Computed values

Formula; Space group; Case; Functional; Remark; Result
MgZnSn2O6; R3; +3.6% equibiaxial strain in (0001), other strain components zero; SevenNet-0 (machine-learned potential); -; "strain energy 33.59 meV per atom; mean in-plane stress σ_∥ (positive = tensile) 11.69 GPa"
Sn2VS4Se2; -; isolated sheet; GGA-PBE; -; net magnetic moment μ 0.1 Bohr magnetons per atom
Nb6Ni16Ge6Si; Fm-3m; -; GGA-PBE; -; atomic volume 13 Å3/atom
Ge3Sb2Se3Te3; C2/m; -; GGA-PBEsol; -; atomic volume 26 Å3/atom
La2FeAlO6; P4/mmm; -; MACE-MPA-0 (machine-learned potential); -; atomic volume 12 Å3/atom
ScGaAl2N4; P3m1; P3m1 ordering, 40% unlike pairs; GGA-PBEsol; -; calculated energy gap 2.9 eV
PbSnCdS3; I4mm; -; PET-OMAD-S (machine-learned potential); without LO-TO splitting; ω_max(Γ) 260 cm⁻¹
RuMoN2; P-3m1; -; GGA-PBE; -; mean density of states in a window of roughly ±0.2 eV centred on E_F 0.866 states/eV per atom
Ba3Zr2TiO9; P4/mmm; uniaxial strain ε = +1% along [110]; r²SCAN; -; calculated energy gap 2.2 eV
FeGeSi; Cmmm; ε_biax = -3% in the (001) plane; GGA-PBEsol; -; "mean density of states in a window of roughly ±0.4 eV centred on E_F 0.473 states/eV per atom; degree of spin polarisation around E_F -27.81 %; largest on-site spin moment 1.035 μB; mean in-plane stress σ_∥ (positive = tensile) -13.19 GPa"
ZrFeH2; Cmmm; fixed TiFeH2 cell; GGA-PBE; -; "mean density of states in a window of roughly ±0.4 eV centred on E_F 0.502 states/eV per atom; largest on-site spin moment 0.875 μB"
CdZnSe2; P3m1; -; rev-vdW-DF2; -; atomic volume 27 Å3/atom